Computed values

Formula, Space group, System, Theory, Result
HfNbC₂ (hafnium niobium carbide), Pmmn, -, GGA-PBE, lattice constant a 3.218 Å; lattice constant b 4.564 Å; c-axis length 6.456 Å; volumetric mass density 10.35 g/cm3; average nearest-neighbor distance 2.262 Å
In₂YAlN₄ (indium yttrium aluminum nitride), C2, -, r²SCAN, lattice constant a 6.919 Å; lattice constant b 9.832 Å; c-axis length 4.892 Å; volumetric mass density 5.667 g/cm3; average nearest-neighbor distance 2.020 Å
SnSiO₄, P2₁/c, pressure: 2.5 GPa, GGA-PBEsol, lattice constant a 5.249 Å; lattice constant b 4.536 Å; c-axis length 5.261 Å; volumetric mass density 5.998 g/cm3; average nearest-neighbor distance 1.816 Å; shortest bond length from Si to its first coordination sphere 1.738 Å
CoSnH₃ (cobalt tin hydride), Cmcm, +3% [001] uniaxial strain, PBE+D3(BJ), lattice constant a 3.208 Å; lattice constant b 13.16 Å; c-axis length 4.825 Å; volumetric mass density 5.889 g/cm3; average nearest-neighbor distance 1.483 Å; shortest bond length from H to its first coordination sphere 0.917 Å